crystal  symmetry  case  theory  adsorption energy of CH3 on an anion [eV]
(11-20) Ca4CoO6 surface  R-3c  on: anion  r2SCAN+U  -0.47